CoCp2 adsorbed on bare Rh(111), associative (non-dissociative) adsorption at 1.01 nm⁻² by r2SCAN+rVV10 (remark: the clean slab may have lower forms) => minimum C-Rh distance between adsorbate C and surface Rh 2.19 angstrom, largest change in Co-C bond length on adsorption 0.094 angstrom, largest C-C bond length change upon adsorption 0.058 angstrom